Computed values

## diamond-cubic germanium [Fd-3m, #227], substitutional beryllium atom, charge -2, no free-carrier scattering, 1e20 defects/cm³
PBEsol (partly with r²SCAN force constants) + T-matrix and Boltzmann transport results
remark: the same calculation in r2SCAN missed its lab check on dopants that give free carriers; from a small supercell, whose images affect the defect strongly; the host's gap nearly or wholly closes in this functional
phonon thermal conductivity at room temperature with the defect's mass mismatch but unchanged force constants: 43.7 W/mK
LTC at room temperature with the defect modelled solely by changes in interatomic force constants: 43.9 W/mK

## bromellite (beryllia), hydrogen at the oxygen position, charge +1, no free-carrier scattering, 1e20 defects/cm³, averaged over directions
HSE06 (partly with r²SCAN force constants) + T-matrix and Boltzmann transport results
remark: the same calculation in r2SCAN missed its lab check on dopants that give free carriers; the defect's scattering is probably a little low
κ_L (300 K, boundary MFP 20 nm): 45.3 W/mK
κ_L (300 K, boundary MFP 100 nm): 98.8 W/mK
κ_L (300 K, boundary MFP 1000 nm): 160 W/mK

## beta-silicon nitride [P63/m, #176], arsenic at the nitrogen position, 6h N site, charge +2, As relaxed off the site, like an interstitial beside a vacancy, no free-carrier scattering, 1e20 defects/cm³, averaged over directions
r²SCAN + T-matrix and Boltzmann transport results
remark: this method missed its lab check on dopants that give free carriers; the defect's scattering is probably a little low; this method makes the pure crystal's conductivity far too high
κ_L (300 K, boundary MFP 20 nm): 15.1 W/mK
κ_L (300 K, boundary MFP 100 nm): 24.6 W/mK
κ_L (300 K, boundary MFP 1000 nm): 34.7 W/mK

## wurtzite GaN [P63mc], interstitial Li, charge +1, no free-carrier scattering, 1e20 defects/cm³, averaged over directions
HSE06 (partly with r²SCAN force constants) + T-matrix and Boltzmann transport results
remark: the same calculation in r2SCAN missed its lab check on dopants that give free carriers; the defect's scattering is probably a little low
κ_L (300 K, boundary MFP 20 nm): 17.3 W/mK
κ_L (300 K, boundary MFP 100 nm): 40.4 W/mK
κ_L (300 K, boundary MFP 1000 nm): 87.4 W/mK